Computed values

r2SCAN with HSE06 band edges gives a Mn atom occupying a Li lattice site in LiTa₃O₈ (C2/c) (remark: further charges may be stable) a transition level above valence band (+2/+1) of 2.38 eV and a transition level below conduction band (+2/+1) of 2.56 eV.